DFT results

At the hybrid DFT (HSE06) level, Cd incorporated on the Ge sublattice (Cd$_\text{Ge}$) in α-quartz germanium(IV) oxide shows a closest cadmium–oxygen distance, charge state +1 of 2.01 Å, a Cd dopant offset from the lattice site at q = +1 of 1.57 Å, a closest cadmium–oxygen distance, charge state 0 of 1.99 Å, a Cd dopant offset from the lattice site at q = 0 of 1.40 Å, a closest cadmium–oxygen distance, charge state -1 of 2.06 Å and a Cd dopant offset from the lattice site at q = -1 of 0.53 Å.